First-principles data

## MnCo$_2$B$_4$ in #71
r²SCAN, quasi-harmonic to first order results
average linear CTE at 300 K (r2SCAN): 7.6 ppm/K
mean linear CTE (300–1000 K, r2SCAN): 9.7 ppm/K
mode-averaged Grüneisen parameter at 300 K calculated with the r²SCAN functional: 1.52
r2SCAN thermal pressure coefficient at 300 K: 5.72 MPa/K

## manganese metastannate (MnSnO$_3$) in #62, (0 2 1) face
r²SCAN+U results
surface formation energy: 1.32 J m-2